{"compound": "MgScAu2Si2", "space_group": "P-6m2", "system": "(11-20) surface, 4.2 Å film", "method": "hybrid DFT (HSE06)", "computed E_gap [eV]": 0.00}
{"compound": "V5MnFe4", "space_group": "P4/mmm", "method": "DFT (r2SCAN)", "remark": "doubtful", "lowest optical phonon frequency at Γ (imaginary shown as negative) [cm-1]": 84.19}
{"compound": "NaBaBO3", "space_group": "C2/m", "system": "neutral Na vacancy (site 2 of 2), 48-atom cell", "method": "hybrid DFT (HSE06)", "remark": "doubtful: the run may have ended in a false, metastable or unconverged electronic or spin state", "computed largest Eg near the Fermi energy [eV]": 5.520, "computed energy gap between occupied and unoccupied states [eV]": 0.000}
{"compound": "triclinic Al7P4Sb2As", "space_group": "P1", "method": "DFT (r2SCAN)", "ΔHf [eV/atom]": -0.55}
{"compound": "Zr3IrGa5", "space_group": "P-62m", "method": "PET-OMat-S (machine-learned potential)", "modulus of rigidity (Hill average) [GPa]": 62.94, "Hill-averaged Young's modulus [GPa]": 160.4, "elastic stiffness coefficient c11 [GPa]": 180.2, "elastic stiffness coefficient c12 [GPa]": 82.75, "elastic stiffness coefficient c13 [GPa]": 85.91, "elastic stiffness coefficient c33 [GPa]": 196.6}
{"compound": "cubic ordered Hf0.75Ti0.25O2", "space_group": "P-43m", "system": "fluorine substituting for oxygen (F_O) (3-fold site), sublattice concentration 1/16", "method": "DFT (r2SCAN)", "total spin magnetic moment of the cell [Bohr magnetons]": 1, "maximum site-projected spin moment [Bohr magnetons]": 0.478}
{"compound": "orthorhombic Zn3Ag4", "space_group": "Cmmm", "system": "neutral silver vacancy defect (Vac_Ag) (15-fold site), Zn-rich environment, 28 atoms per supercell", "method": "DFT (r2SCAN)", "E_form [eV]": 0.79}
{"compound": "tetragonal Cu5AuPt2", "space_group": "I4/mmm", "system": "palladium substituting for copper (Pd_Cu) (next to 8 Cu and 4 Pt), sublattice concentration 1/20", "method": "DFT-PBEsol", "density of states N(E) averaged over approximately EF ± 0.4 eV [states/eV per atom]": 0.479}
{"compound": "monoclinic Sn2Zn2Ba3", "space_group": "C2/m", "system": "neutral native tin interstitial (Sn_i), supercell size: 28 atoms, reference: pure elements", "method": "PET-OMAD-S (machine-learned potential)", "E_form [eV]": -0.48}
{"compound": "(11-20)-oriented rhombohedral Ge9C surface", "space_group": "R3m", "system": "7.8-Å-thick slab", "method": "DFT (LDA)", "density of states N(E) averaged over approximately EF ± 0.2 eV [states/eV per atom]": 0.243}
{"compound": "(110)-oriented monoclinic BiAuO2 surface", "space_group": "P21/m", "system": "9.2-Å-thick slab", "method": "DFT (r2SCAN)", "computed minimum direct band gap [eV]": 1.765}
{"compound": "(100)-oriented tetragonal ScBa2O4 surface", "space_group": "I4/mmm", "system": "8.3-Å-thick slab", "method": "DFT (r2SCAN)", "vacuum work function [eV]": 4.50}
{"compound": "tetragonal In5PdSc", "space_group": "P4/mmm", "system": "tantalum substituting for scandium (Ta_Sc), sublattice concentration 1/4", "method": "hybrid DFT (HSE06)", "substitutional energy [eV]": 3.01}
{"compound": "(10-10)-oriented hexagonal Zn2Sr surface", "space_group": "P63/mmc", "system": "5.0-Å-thick slab", "method": "SOGGA", "vacuum work function [eV]": 2.44}
{"compound": "(010)-oriented orthorhombic Sc3As2S surface", "space_group": "Immm", "system": "10.7-Å-thick slab", "method": "DFT-PBEsol", "remark": "doubtful", "density of states N(E) averaged over approximately EF ± 0.2 eV [states/eV per atom]": 0.256}
{"compound": "HfTaSe", "space_group": "P4/nmm", "system": "sheet, 1 layer", "method": "rVV10", "cleaving energy [J m⁻²]": 0.60}